First-principles data

Task: estimate the DFT-r2SCAN result for B4Ga3O12Pr [R32] (remark: 4f moments left out).
Answer: net magnetic moment 0.00 μB/atom

As measured, AlAs (F-43m) has a refractive index of 2.95 (at 850 nm).
Task: estimate the HSEsol, of the electrons alone, at long wavelengths result for zinc-blende AlAs [F-43m].
Answer: birefringence 0.000 and refractive index 2.863

Q: What does DFT-r2SCAN give for Co4La11Mg9 [Cmmm]?
A: The ratio of the second-greatest to the greatest of the three principal plasma energies is 0.70, the share of sunlight that a flat surface absorbs is 40 %, the transmittance of daylight through a film 200 nm thick is 0.00 %, the plasmonic quality −ε1/ε2 at 555 nm is 0.32, the reflectance at 555 nm is 58 % and the contrast of the reflectance between polarisations at 555 nm is 3 points.

Q: What does DFT-r2SCAN give for the (10-11) surface of Sr2Ag12Al5 [R-3m]?
A: The surface energy is 0.95 J/m2.

Task: estimate the DFT-HSE06 result for Ca3Ga2O6 [I4/mmm].
Answer: computed band gap 3.35 eV

Task: estimate the r2SCAN+U result for tetragonal Ba2YCu3O6 [P4/mmm].
Answer: shear modulus 47 GPa and Young's modulus 123 GPa

Task: estimate the DFT-r2SCAN result for InAlAs2 [R3m].
Answer: volume 25.6 Å³/atom

Q: What does DFT-HSE06 give for Mg2O3V [P-3m1]?
A: The free path beyond which half of the heat is carried at 300 K by the Boltzmann equation in HSE06 is 25.8 nm, the share of the heat-carrying phonons' scattering that is by four-phonon collisions at 300 K by the Boltzmann equation in HSE06 is 7.2 % and the share of the lattice thermal conductivity in HSE06 at 300 K that is left in grains of 50 nm is 55.3 %.